1. WP2O7 (Pa-3, cubic): r²SCAN+U total magnetic moment per atom 0.0 μB per atom